the aqueous conversion of [MoO2(HPO4)(H2PO4)(OH)(H2O)]²⁻ (distorted octahedral, singlet, ligand bound by 2 phosphoryl O, protonated at phosphoryl O ×3) to [MoO2(HPO4)(H2PO4)(OH)]²⁻ (square pyramidal, singlet, ligand bound by 2 phosphoryl O, protonated at phosphoryl O ×3) (balanced by liquid water; ligand, in any protonation state: phosphate) was studied in ωB97M-V/SMD//B3LYP-D4 with no outer waters (remark: not checked against measurements), where its standard Gibbs energy change at 25 °C equals 0.9 kJ mol⁻¹.
the aqueous conversion of [Ni(NO3)3(H2O)3]⁻ (octahedral, triplet, ligand bound by 3 O) to [Ni(NO3)3(H2O)]⁻ (octahedral, triplet, ligand bound by 5 O) (balanced by liquid water; ligand, in any protonation state: nitrate) was studied in ωB97M-V/SMD//B3LYP-D4 with no outer waters (remark: not checked against measurements), where its standard Gibbs energy change at 25 °C equals 8.0 kJ mol⁻¹.
the aqueous conversion of [CaF(OH)(H2O)5] (capped trigonal prismatic, singlet) to [CaF(OH)(H2O)5] (capped octahedral, singlet) was studied in ωB97M-V/SMD//B3LYP-D4 with 12 explicit outer waters and a learned potential's vibrations (remark: not checked against measurements; unsure by about 10 kJ/mol), where its standard Gibbs energy change at 25 °C equals 17.0 kJ mol⁻¹.
the aqueous conversion of [Cu(C3H2O4)(H2O)2]⁻ (T-shaped, singlet, ligand bound by 1 carboxyl O) to [Cu(C3H2O4)(H2O)]⁻ (T-shaped, singlet, ligand bound by 2 carboxyl O) (balanced by liquid water; ligand, in any protonation state: malonate) was studied in ωB97M-V/SMD//B3LYP-D4 with no outer waters (remark: not checked against measurements), where its standard Gibbs energy change at 25 °C equals -11.7 kJ mol⁻¹.
the aqueous conversion of [Ni(C6H6NO6)(H2O)2]⁻ (octahedral, triplet, ligand bound by 1 amine N and 3 carboxyl O) to [Ni(C6H6NO6)(H2O)]⁻ (square pyramidal, triplet, ligand bound by 1 amine N and 3 carboxyl O) (balanced by liquid water; ligand, in any protonation state: nitrilotriacetate) was studied in PBE0-D3(BJ)/SMD//B3LYP-D4 with no outer waters (remark: not checked against measurements), where its standard Gibbs energy change at 25 °C equals 12.9 kJ mol⁻¹.
the aqueous conversion of [BiF(H2O)7]²⁺ (dodecahedral, singlet) to [BiF(H2O)5]²⁺ (pentagonal pyramidal, singlet) (balanced by liquid water) was studied in PBE0-D3(BJ)/SMD//B3LYP-D4 with no outer waters (remark: not checked against measurements), where its standard Gibbs energy change at 25 °C equals 7.9 kJ mol⁻¹.
the aqueous conversion of [Ge(HPO4)(OH)3]⁻ (tetrahedral, singlet, ligand bound by 1 phosphoryl O, protonated at phosphoryl O) to [Ge(H2PO4)(OH)4(H2O)]⁻ (octahedral, singlet, ligand bound by 1 phosphoryl O, protonated at phosphoryl O ×2) (balanced by liquid water; ligand, in any protonation state: phosphate) was studied in r2SCAN-D4/SMD//B3LYP-D4 with no outer waters (remark: not checked against measurements), where its standard Gibbs energy change at 25 °C equals 20.1 kJ mol⁻¹.
Within LC-ωPBE-D3(BJ)/SMD//B3LYP-D4 with no outer waters, the aqueous conversion of C2H7O7P2⁻ (singlet, closed by a hydrogen bond from an acidic OH to another of its oxygens, protonated at alcohol O and phosphoryl O ×3) to C2H7O7P2⁻ (singlet, protonated at alcohol O and phosphoryl O ×3) (ligand, in any protonation state: 1-hydroxyethane-1,1-diphosphonate) (remark: not checked against measurements) is found to have a standard Gibbs energy change at 25 °C of 23.0 kJ mol⁻¹.